DFT results

- polar o-phase (Pca21) ZrO$_{2}$ (111) film with 5 layers of metal ions and vacuum on both sides, polar c direction, relaxed lateral lattice parameters, as-cut area basis, both faces bare: r2SCAN+rVV10 (remark: not checked against measurements) energy of the parent bulk crystal relative to the bulk monoclinic (P21/c) phase 34.8 meV per cation, E$_{vac}$ at the face with positive polarisation charge referenced to E$_{vac}$ at the face with negative polarisation charge -1.57 eV
- free-standing (001) slab of tetragonal (P42/nmc) Hf$_{0.5}$Zr$_{0.5}$O$_{2}$ with 8 cation layers, hkl for a 3.6 × 3.6 × 5.2 Å cell, Hf/Zr planes alternating, 2 × (O → 2 F) per face per 26 Å²: PBEsol on r2SCAN+rVV10 geometries (remark: not checked against measurements) energy of the parent bulk crystal relative to the bulk monoclinic (P21/c) phase 106.7 meV per cation
- polar o-phase (Pca21) HfO$_{2}$ (001) film with 2 layers of metal ions and vacuum on both sides, polar c axis, 2 O replaced by 2 F apiece on each surface per 26 Å² cell, faces labeled by the as-cut polarization: one-shot HSE06 on r2SCAN+rVV10 orbitals and geometries (remark: not checked against measurements) energy of the parent bulk crystal relative to the bulk monoclinic (P21/c) phase 71.9 meV per cation